DFT results

| Compound | Symmetry | Functional | Calculated band gap [eV] |
|---|---|---|---|
| Sn1 Sr1 | Cmcm, no. 63 | r2SCAN meta-GGA | 0.00 |